With LAK on r2SCAN geometries, we obtain for an O atom (of a hydroxyl; neighbours Zn at 2.00 Å (which has 3 O), In at 2.14 Å (5 O); H at 0.963 Å; 0.96 Å from the defect) at interstitial H (charge -1; as a hydroxyl; nearest metals Zn at 2.6 Å, In at 2.7 Å, Ga at 3.4 Å, Ga at 3.5 Å and Zn at 3.6 Å) in InGaZnO4 in a low-density amorphous state at 5.24 g/cm³ (remark: such values missed their lab check; a learned potential made the glass; metals trap two of the electrons, and in HSE06 such forms are almost never as stable as charge +1; includes a lasting rearrangement of the glass) a C_Q(¹⁷O) of -7.08 MHz and an electric-field-gradient (EFG) asymmetry η of 0.60. Calculations on a surface Hf atom (bonded to 5 O and F, and to N of the adsorbate; 3.3 Å below the adsorbate-free surface's top heavy atom) beside intact adsorbed Hf(NMe2)4 on amorphous HfO2 with 6.7 F per nm² (coverage 0.84 per nm²) with r2SCAN on r2SCAN+rVV10 geometries (remark: one small patch, and a learned potential made the glass; the surface is metastable, as it has a lower form) yield a ground-state partial charge on Hf from Bader analysis of 2.64 e and a net Bader charge of the core-ionized hafnium atom, core-hole charge included of 2.77 e.